Crystal & Case & Method & Remark & Gibbs energy of the product complex relative to the separated reactants (25 °C) [kJ/mol] \\
\hline
Si(NHSiH₃)₂(NH₂)-NH₂ + H₃O⁺ acid hydrolysis reaction in water (Si–N cleavage, silicon nitride cluster model) & 3 added explicit waters, c(etchant) = 1 mol/L, along the associative path & r²SCAN-D4/SMD//B3LYP-D4 & this method missed its lab check & -97.1 \\
OH⁻-induced Si–Si cleavage of Si(SiH₃)₂(OH)-SiH₃ in water (cluster model for Si) & 3 added explicit waters, c(etchant) = 1 mol/L, along the associative path & PBE0-D3(BJ)/SMD//B3LYP-D4 & this method missed its lab check & -73.5 \\
aqueous cleavage of the Si-O bond of Si(OH)-O at a corner of the prism Si6O9, on the edge between its two triangles, whose other corners bear H (a cluster model of SiO2) by HF & 3 added explicit waters, c(etchant) = 1 mol/L, along the associative path & LC-ωPBE-D3(BJ)/SMD//B3LYP-D4 & this method missed its lab check & 15.9 \\
the aqueous cleavage of the Si-N bond of SiF3-NHSiH3 (a cluster model of silicon nitride) by water (helped by NH3) & 3 further explicit waters, etchant at 1 mol/L, associative path & LC-ωPBE-D3(BJ)/SMD//B3LYP-D4 & this method missed its lab check & -64.6 \\
Si–F bond-breaking reaction of Si(OH)₂F-F with water in the aqueous phase & pure water, 3 explicit water molecules added, via the associative pathway & ωB97M-V/SMD//B3LYP-D4 & this method missed its lab check & 21.1 \\
the aqueous cleavage of the Si-O bond of SiF3-OSi(OH)F2 (a cluster model of SiO2) by HF2⁻ & 3 further explicit waters, etchant at 1 mol/L, associative path & LC-ωPBE-D3(BJ)/SMD//B3LYP-D4 & this method missed its lab check & -56.6 \\
aqueous cleavage of the B-N bond of B(NH2)(OH)-NHB(NH2)2 (a cluster model of boron nitride) by OH⁻ & 3 added explicit waters, c(etchant) = 1 mol/L, along the associative path & DLPNO-CCSD(T)/CBS//B3LYP-D4 plus ωB97M-V/SMD solvation & this method missed its lab check & -10.5 \\
the aqueous cleavage of the Si-N bond of Si(NH2)3-N(CH3)SiH3 (a cluster model of SiCN) by HF2⁻ & 3 further explicit waters, etchant at 1 mol/L, associative path & r²SCAN-D4/SMD//B3LYP-D4 & this method missed its lab check & -31.4 \\
HF₂⁻-induced Si–Si cleavage of Si(SiH₃)F₂-SiH₃ in water (cluster model for Si) & 3 added explicit waters, c(etchant) = 1 mol/L, along the associative path & LC-ωPBE-D3(BJ)/SMD//B3LYP-D4 & this method missed its lab check & -123.8 \\
breaking of the Ga-N bond in a cluster model of GaN, Ga(OH)₂(H₂O)-NHGa(OH)₂(H₂O), on reaction with HF₂⁻ in the aqueous phase & 3 extra explicit H2O, [etchant] = 1 M, incoming ligand coordinates to the metal first & ωB97M-V/C-PCM//B3LYP-D4 & this method missed its lab check; includes the metal's uptake of water; the metal may hold too few waters; forms with a further bridge, which can be much lower, were left out & -50.0 \\
Si-C bond-breaking step in the wet etch of SiF₃-CH₃ (low-k organosilicate glass cluster model) by aqueous F⁻ with NH₄⁺ & associative reaction path, 1 M etchant as a preformed complex, 3 added explicit waters & ωB97M-V/C-PCM//B3LYP-D4 & this method missed its lab check & -108.6 \\
Si(NH₂)(OH)₂-NHSiH₃ + H₃PO₄ reaction in water (Si–N bond breaking, silicon nitride cluster model) & 3 added explicit waters, c(etchant) = 1 mol/L, along the associative path & LC-ωPBE-D3(BJ)/SMD//B3LYP-D4 & this method missed its lab check & -28.1 \\
the aqueous cleavage of the Si-N bond of Si(NH2)3-NHSiH3 (a cluster model of silicon nitride) by F⁻ & 3 further explicit waters, etchant at 1 mol/L, associative path & ωB97M-V/C-PCM//B3LYP-D4 & this method missed its lab check & 9.5 \\
breaking of the Hf-O bond in a cluster model of HfO₂, Hf(OH)₃-OHf(OH)₃, on reaction with HF₂⁻ in the aqueous phase & no further explicit waters, etchant at 1 mol/L, a path on which the metal first binds the new group & ωB97M-V/SMD//B3LYP-D4 & this method missed its lab check; includes the metal's uptake of water; the metal may hold too few waters; with so few waters the separated reactants lie too high, so the etchant seems too reactive; forms with a further bridge, which can be much lower, were left out & -72.9 \\
aqueous cleavage of the Si-O bond of Si(OPO(OH)2)(OSiH3)2-OSiH3 (a cluster model of SiO2) by water (helped by H3PO4) & 3 added explicit waters, c(etchant) = 1 mol/L, along the associative path & LC-ωPBE-D3(BJ)/SMD//B3LYP-D4 & this method missed its lab check & 14.4 \\
Si–N bond cleavage by F⁻ in the silicon nitride cluster model Si(OH)₂F-NHSiH₃ in aqueous solution & 3 added explicit waters, c(etchant) = 1 mol/L, along the associative path & ωB97M-V/SMD//B3LYP-D4 & this method missed its lab check & -23.5 \\